When tetragonal MgCdTe₂ (I4̄2d) is calculated with PBEsol, the lowest zone-centre optic mode frequency (negative when imaginary) is 39.05 1/cm, the average high-frequency dielectric constant is 6.884 and the long-wavelength index of refraction (isotropic average) is 2.624.
We ran PBE on rhombohedral LaYAl₂O₆ (R32) and found that its lowest zone-centre optic mode frequency (negative when imaginary) is -83.78 1/cm, its average high-frequency dielectric constant is 4.454, its long-wavelength index of refraction (isotropic average) is 2.110 and its extraordinary minus ordinary refractive index is -0.038.